First-principles data

Q: What does GFN1-xTB (tight binding) give for Si3Ge7 (space group Cm)?
A: The shear modulus (Hill average) is 37.02 GPa, the Young's modulus (Hill average) is 95.27 GPa, the Poisson's ratio (Hill average) is 0.287, the Vickers hardness (empirical estimate) is 5.590 GPa, the longitudinal speed of sound in a polycrystal is 5.444 km/s and the transverse speed of sound in a polycrystal is 2.977 km/s.

Task: estimate the r2SCAN result for WTeMo2O12 (space group P4, No. 75) (-1.5% biaxial strain parallel to (100)) (remark: doubtful).
Answer: hole mass (harmonic mean over directions) 1.781 m_e